First-principles data

## monoclinic HfO2, Ta-Ca pair (Ta_Hf–Ca_Hf), charge 0, spin 1/2, about C1 symmetry, nucleus: Ca with 7 O at 2.25 to 2.37 Å, part of the defect, 2.35 Å from the atom with the most spin
hybrid DFT (HSE06) results
remark: this charge is never the stable one; the isotropic part lacks core polarization
a_iso for calcium-43: -9.83 MHz
anisotropic ⁴³Ca hyperfine constant b (A∥ = a + 2b): -2.48 MHz